First-principles data

## tetragonal In₂S₃
HSE06 results
net moment: 0.00 μB/atom

## Co₂Fe₇ in P-3m1, (11-20)-oriented surface
r²SCAN results
surface energy: 2.60 J/m2

## Al₂OsFeTa₂ in C2/m, (111)-oriented surface
r²SCAN results
work function: 4.35 eV

## Ga₇Sc₂₃Pd₂O₄₈ in P1, start: r²SCAN
GW (G0W0@r²SCAN) results
computed band gap: 2.64 eV

## CaLuTl2 in P4/mmm, (100) surface
RPBE results
adsorption energy of N by RPBE: -1.15 eV

## Hf₁₂PbGe₄C₆Bi in P-6
LDA results
energy of formation: -0.83 eV/atom

## V₆Sc₉C₁₄ in C2/m
r²SCAN results
net moment: 0.00 μB/atom

## La3Sc5O12 in Pm, O vacancy
the study of a defect (r²SCAN, against HSE06's band edges) results
mid-gap formation energy of an O vacancy at the oxygen-poor limit: -1.28 eV

## Zn7TlInGe7As16 in P1
HSE06 results
energy of formation: -0.20 eV/atom

## AlBe₃CuO₅ in P6₃mc
r²SCAN results
bulk modulus: 209 GPa

## BeAu in P2₁3
r²SCAN results
density: 13.29 g/cm³
cohesive energy: 3.74 eV/atom
states at Fermi level: 0.268 per eV per atom

## AgLa₃O₆ in P2/m
HSEsol results
energy of formation: -2.74 eV/atom

## Sc₂Sr₃Si₃O₁₂ in Ia-3d
HSE06 results
energy of formation: -3.27 eV/atom

## Au₇Ag₄Pd in P3m1
r²SCAN results
net moment: 0.00 μB/atom

## Al₄CoSr in Pmma
GGA-PBEsol results
volume: 18.3 Å³/atom

## In2AlN3 in Cmc21
r²SCAN+rVV10 results
shear modulus: 77 GPa
Young's modulus: 199 GPa

## Ti2VMo2Rh3C4 in P63/mmc, (0001) surface, slab: large
learned potential, on a structure that it relaxed and DFT didn't results
adsorption energy of H2O by a learned potential, on a structure that it relaxed and DFT didn't: -0.47 eV
adsorption energy of NH3 by a learned potential, on a structure that it relaxed and DFT didn't: -0.99 eV
adsorption energy of H2O less that of NH3 by a learned potential, on a structure that it relaxed and DFT didn't: 0.51 eV

## ZnRb₂SiH₆ in R-3m
DD-RSH-CAM with spin-orbit coupling results
computed excess of the least direct gap over the band gap by DD-RSH-CAM: 0.13 eV

## Ga₂Cu₂Pt₃ in Ibam, (130)-oriented surface
r²SCAN results
work function: 4.78 eV

## MnZnN₂ in P1
r²SCAN results
energy of formation: -0.22 eV/atom

## CdCa₈Ba₇O₁₆ in Pmn2₁
r²SCAN0 results
energy of formation: -2.79 eV/atom

## ZnSeO₃ in Pnma, lithium incorporated on the zinc sublattice (Li_{Zn})
the study of a defect (r²SCAN+rVV10, against HSE06's band edges, with one trapped carrier's self-interaction removed) results
defect's formation energy in mid-gap, under the growth that favours it: -0.57 eV

## NiHfGe in Pnma
r²SCAN results
volume: 15.1 Å³/atom

## Cs2Ir3Sb3 in P63/mcm
HSE06 results
computed least direct gap: 1.20 eV